Calculated properties

## non-crystalline Si0.06C0.78H0.16 (ρ = 2.163 g/cm³)
r2SCAN+rVV10 results
remark: a learned potential made the glass; this method failed its lab check; its conductivities tend to be low
thermal conductivity at 600 K from Allen-Feldman theory: 1.85 W/m-K

## non-crystalline SiO2-B2O3-ZrO2 (molar ratio 71.9:12.4:15.7)
r2SCAN results
remark: a learned potential made the glass
ε(0): 5.165

## non-crystalline Al2O3-Y2O3-SiO2-P2O5 (molar ratio 67:17:11.3:4.7)
r2SCAN results
remark: a learned potential made the glass
ε(0): 9.889

## non-crystalline MgO-SiO2-Al2O3-TiO2 (molar ratio 57.7:34:3.1:5.2)
a learned potential results
density: 2.793 g/cm3
atomic density: 81.979 atoms/nm³
average cation coordination number: 4.552

## non-crystalline Hf33.33O66.67, substitutional Si impurity at the Hf site, site-averaged
HSE06 results
remark: this method failed its lab check; a learned potential made the glass; only 2 of 6 sites gave a value
effective correlation energy U for charge state -1: -0.74 eV

## non-crystalline Ge35S35Te30
r2SCAN with HSE06's shift results
remark: a learned potential made the glass; this method failed a lab check: Tauc gap, between like materials
computed optical band gap (Tauc): 0.764 eV

## non-crystalline O71.43Ta28.57, electrons trapped by the film itself, site-averaged
HSE06 results
remark: this method failed its lab check; a learned potential made the glass
effective correlation energy U for charge state -1: 0.11 eV

## a-Hf$_{17.1}$La$_{15.1}$Al$_{7.5}$O$_{44.6}$N$_{15.7}$
r2SCAN with HSE06's shift results
remark: a learned potential made the glass
computed optical band gap (Tauc): 3.812 eV
refractive index at 633 nm: 2.171